1. Ca₂H₃AsO₆ (No. 189): PBEsol (remark: doubtful: two programs disagree under PBEsol) harmonic mean of the directional hole effective masses 0.810 m_0, C44 -64.11 GPa